| Formula | Space group | System | Functional | Remark | σ (uniaxial, tension positive) [GPa] |
|---|---|---|---|---|---|
| MoZrNb2O8 | Pmm2, #25 | under uniaxial strain of +3% in the [010] direction | PBEsol | - | 7.625 |
| Nb4C3Si MAX phase | - | under uniaxial strain of -1% in the [0001] direction | r2SCAN | - | -2.855 |
| NiPdSi2 | P2_1, #4 | under uniaxial strain of -2.25% in the [001] direction | PBEsol | doubtful | -1.548 |
| Sn2InAg | P-6m2, #187 | under uniaxial strain of -2% in the [11-20] direction | LDA | - | -0.471 |